Calculated properties

Q: What does r2SCAN give for Ta on B's site in zinc-blende BP (space group F-43m) (charge +2, Ta relaxed off the site)?
A: The distance of the tantalum atom from its nominal lattice position is 0.86 Å.

Q: What does r2SCAN give for a tantalum-for-aluminum substitution (Ta_Al) in wurtzite aluminium nitride (neutral, 2 unpaired electrons)?
A: The distance of the tantalum atom from its nominal lattice position is 0.30 Å.

Task: estimate the r2SCAN result for Ta on Ge's site in zinc-blende GeSi (space group F-43m) (ordered model, charge -1, 2 unpaired electrons).
Answer: distance of the tantalum atom from its nominal lattice position 0.00 Å